First-principles data

- AgHgSbO₄ [I4̄, no. 82]: GGA-PBEsol formation energy per atom -0.62 eV per atom